crystal & method & remark & formation energy (against CH4(g) and H2(g)) [eV] \\
\hline
CH3CH2CH adsorbed on the Ir (111) facet & RPBE//rev-vdW-DF2 & the same calculation in rev-vdW-DF2 missed its lab check & 2.74 \\